Calculated properties

Within PBEsol on r2SCAN+rVV10 geometries, a polar orthorhombic Hf0.5Zr0.5O2(111) thin film (space group Pca2_1) with rhodium (111) top and bottom electrodes shorted together (6 cation planes thick, ordered alloy, fcc Rh strained to fit the film, abrupt single-domain model, polarization counted from cubic fluorite, polarized from bottom to top, with one O vacancy just under cation plane 6 from the bottom (by its place in the cubic fluorite), on a site that is fourfold in the bulk, one per 45 Å², neutral cell) (remark: not checked against measurements; includes a slide or shear of the stack) is found to have an energy of vacancy formation (uncorrected, O2 reservoir at 0 K) of 5.13 eV.